DFT results

## amorphous gallium zinc oxide with an atomic Ga:Zn ratio of 2:1, Ga atom (bonded to 4 O at 1.80 to 1.90 Å) (the higher in coupling of 2 such), sample 5, generated by quenching, no defect introduced
r²SCAN with semicore states results
remark: such values missed their lab check; a learned potential made the glass; the sign means little, as η is near 1
⁷¹Ga quadrupolar coupling constant C_Q: 24.8 MHz

## fifth transition state in the aqueous cleavage of the Si-N bond of Si(NH2)2(OH)-N(SiH3)2 (a cluster model of silicon nitride) by HF with HCl, 3 further explicit waters, etchant at 1 mol/L, its parts already together, associative path; at this point: H transfer
B3LYP-D4/C-PCM results
r(Si–N_leaving): 1.906 Å
abs(ν_imag): 796 1/cm

## silanol-terminated SiO2(101) in the α-cristobalite structure, αOH = 4.9 OH/nm² (single silanols only), reaction O-SiMe2Cl* + O3 → O-SiMeCl(OOOMe)* (oxidant's insertion; following O-H* + SiMe2Cl2 → O-SiMe2Cl* + HCl; the grafted Si is bonded to one O of the surface), A = 1.63 nm² per surface cell
transition-state theory on r²SCAN+rVV10 results
remark: not checked against measurements; one determinant describes ozone poorly
decadic logarithm of the rate per available site in 1/s, from the gas phase over the barrier, at 1 Torr and 100 °C: -8.7
decadic logarithm of the rate per available site in 1/s, from the gas phase over the barrier, at 1 Torr and 200 °C: -6.6
decadic logarithm of the rate per available site in 1/s, from the gas phase over the barrier, at 1 Torr and 300 °C: -5.2
decadic logarithm of the rate per available site in 1/s, from the gas phase over the barrier, at 1 Torr and 400 °C: -4.1

## amorphous In-Ga oxide (In:Ga = 2:1), In atom (bonded to 6 O; 3.52 Å from the defect) at an O vacancy (charge 0; the missing O was bonded to 1 In and 2 Ga; nearest metals Ga at 1.5 Å, In at 2.1 Å, Ga at 2.1 Å, In at 3.0 Å and In at 3.5 Å)
DFT-r2SCAN results
remark: not checked against measurements; a learned potential made the glass; with the core hole its sign may differ
initial-state In 1s core-level binding energy shift relative to the In average in the defect-free film: 0.25 eV
In 1s binding energy shift in the initial-state approximation, relative to the same atom without the defect: 0.09 eV

## polar orthorhombic (Pca21) ZrO2 with La on 6.25% of the cation sites and Ta on 6.25% of the cation sites, clamped to the polar phase's (001) plane at +2% biaxial strain, in its own lowest orientation, one quasi-random Zr28La2Ta2O64 cell
HSE06 on r²SCAN+rVV10 geometries results
remark: not checked against measurements
computed electronic band gap (counting any defect levels): 5.26 eV

## amorphous In-Ga-Zn oxide (In:Ga:Zn = 10:1:1), In atom (bonded to 6 O at 2.12 to 2.27 Å), defect-free, quenched sample 6
LAK on r²SCAN geometries results
remark: such values missed their lab check, which had only other elements; a learned potential made the glass
QCC C_Q for In-115: 182 MHz

## reaction AlCl3* → AlCl2* + Cl* on Al-terminated RuAl(100) precovered with 1.9 chd per nm², 1.61 nm² cell, chd: 1,3-cyclohexadiene
r²SCAN+rVV10//rev-vdW-DF2 results
remark: the same calculation in rev-vdW-DF2 missed its lab check on clean surfaces' barriers; the saddle has no imaginary mode on a rigid slab; the clean surface's cell may differ in width; the clean surface's value is doubtful
change in transition-state energy from the clean surface, with both energies relative to the gas: -0.12 eV

## rock-salt ZrN (space group Fm-3m), Ta on Zr's site
RPBE results
remark: not checked against measurements
one third of the trace of the isotropic elastic dipole tensor, Tr(P)/3 (positive if the defect expands the lattice): -4.8 eV

## clean (100) facet of MgO, ordered monolayer of the carboxylic acid C9H18O2 (R-COOH → RCOO* + H*, R = octyl, H* on a surface anion), coverage 4.55 molecules nm⁻², 2 per surface cell
BEEF-vdW on rev-vdW-DF2 geometries results
remark: not checked against measurements
energy of reaction per attached molecule starting from the unfunctionalised substrate and the gas (negative if downhill): -1.82 eV

## Zn+W co-substituted GaN in the zinc blende structure (cation site fractions: Zn 6.25%, W 2.08%), 0 GPa, Ga44Zn3WN48 quasirandom supercell, single configuration
DFT-r2SCAN results
remark: the same calculation in HSE06 missed its lab check
computed electronic band gap (counting any defect levels): 1.90 eV

## V_O–N complex near the a-SiO2/a-InGaZnO4 interface, at a depth of 6.3 Å in amorphous InGaZnO4 from interface 2
DFT-r2SCAN results
remark: one site in one model; shallow levels aren't counted; includes a wider rearrangement of the stack; a more oxidized form may be more stable; its depth differs with its charge
stable charge state q at EF = EV (amorphous InGaZnO4): 5 e
defect charge state with the Fermi level at the conduction band edge of amorphous InGaZnO4: -1 e

## amorphous indium gallium oxide with an atomic In:Ga ratio of 3:1, In atom (bonded to 6 O; to 5 O without the defect; 3.69 Å from the defect) at an O vacancy holding one H (charge +1; as H on metal; the missing O was bonded to 4 In; nearest metals In at 2.2 Å, In at 2.3 Å, In at 2.3 Å, In at 2.4 Å and In at 3.6 Å)
LAK on r²SCAN geometries results
remark: such values missed their lab check, which had only other elements; a learned potential made the glass; the sign means little, as η is near 1
QCC C_Q for In-115: 174 MHz